AlN, Hf_Al-V_Al associate, charge -1, spin 1/2, about C1 symmetry, nucleus: Al with 4 N at 1.87 to 1.89 Å, 1.87 Å from the atom with the most spin by HSE06 (remark: the sign means little, as η is near 1) → quadrupole coupling constant CQ(²⁷Al) 3.25 MHz, asymmetry of the EFG tensor 0.99
theta-Al2O3, F_O-N_O associate, charge -1, spin 1/2, on the O site with 3 Al at a mean 1.83 Å and the O site with 4 Al at a mean 1.93 Å, about C1 symmetry, nucleus: Al with 6 O at 1.78 to 2.04 Å, 3.23 Å from the atom with the most spin by HSE06 (remark: this charge is never the stable one) → quadrupole coupling constant CQ(²⁷Al) -8.70 MHz, asymmetry of the EFG tensor 0.50, net spin within the atom's Voronoi cell 0.014 electrons, local s-channel spin population (PAW-sphere projection) 0.008 electrons, p-orbital spin population in the atom's PAW sphere 0.006 electrons, d-projected spin magnetization within the atom's PAW sphere 0.002 electrons